Simulation summary

SevenNet-l3i5 (machine-learned potential) predicts that Ru₆CoAu (space group Pm-3, cubic) has a lowest optical phonon frequency at Γ (imaginary shown as negative) of -68.44 1/cm.
SevenNet-l3i5 (machine-learned potential) gives Y₂MnPd₄As₃ (space group P-4m2, tetragonal) a lowest optical phonon frequency at Γ (imaginary shown as negative) of 41.66 1/cm.
SevenNet-l3i5+D3(BJ) (machine-learned potential) gives CaSn₂ZnO₄ (space group Imm2, orthorhombic) a lowest optical phonon frequency at Γ (imaginary shown as negative) of 46.33 1/cm.
PET-OMat-S (machine-learned potential) predicts that CrPb₄S₂Te₃ (space group I4mm, tetragonal) has a lowest optical phonon frequency at Γ (imaginary shown as negative) of -46.69 1/cm.
PET-OMat-S (machine-learned potential) gives Ta₆Pd₇ (space group R-3m, rhombohedral) a lowest optical phonon frequency at Γ (imaginary shown as negative) of 40.35 1/cm.
PET-OMat-S (machine-learned potential) predicts that Ag₃TeSe₃Br (space group R3m, rhombohedral) has a lowest optical phonon frequency at Γ (imaginary shown as negative) of 26.62 1/cm.
PET-OMat-S (machine-learned potential) predicts that CaFeAuSi2 (space group I-4m2) (remark: not the ground state) has a lowest optical phonon frequency at Γ (imaginary shown as negative) of 118.9 1/cm.
PET-OMat-S (machine-learned potential) predicts that RbRh₃O₆ (space group C2/m, monoclinic) has a lowest optical phonon frequency at Γ (imaginary shown as negative) of 52.49 1/cm.
GGA-PBEsol predicts that MgZnSSe (space group R3m) has a lowest optical phonon frequency at Γ (imaginary shown as negative) of 66.58 1/cm.
MACE-MPA-0 (machine-learned potential) gives Fe₂Pt₃Pd₂ (space group C2/m, monoclinic) a lowest optical phonon frequency at Γ (imaginary shown as negative) of 70.53 1/cm.
r²SCAN predicts that silica (SiO₂) (space group Ia-3d, cubic) has a lowest optical phonon frequency at Γ (imaginary shown as negative) of 10.18 1/cm, an ε∞ (isotropic average) of 1.970, a long-wavelength index of refraction (isotropic average) of 1.404 and a birefringence Δn (ne − no) of 0.000. When SiO2 (quartz (amethyst), P3121) is measured, the size of the birefringence is 0.009 (single crystal). When SiO2 (quartz) is measured, the refractive index is 1.544 (at 589 nm, single tabulated index). When SiO2 (α-quartz, P3121) is measured, the electronic permittivity is 2.4.
HSE06 gives Ti₄GaC₂Se (space group P-6m2, hexagonal) a lowest optical phonon frequency at Γ (imaginary shown as negative) of 101.5 1/cm.
PET-OMat-S (machine-learned potential) predicts that NiCo₃ (space group P4/nmm, tetragonal) has a lowest optical phonon frequency at Γ (imaginary shown as negative) of 87.31 1/cm.
SevenNet-0+D3(BJ) (machine-learned potential) gives InAl₆Sb₇ (space group R3, rhombohedral) a lowest optical phonon frequency at Γ (imaginary shown as negative) of 55.03 1/cm.
GFN1-xTB (tight binding) gives In₄AlP₄Sb (space group Imm2, orthorhombic) a lowest optical phonon frequency at Γ (imaginary shown as negative) of -31.05 1/cm.
PET-OMAD-S (machine-learned potential) gives Zr₄Au (space group C2/m, monoclinic) a lowest optical phonon frequency at Γ (imaginary shown as negative) of 69.29 1/cm.